First-principles data

Crystal  Symmetry  Theory  Average volume per atom [Å³/atom]
HfZr3O8  P-4m2  rSCAN  11.2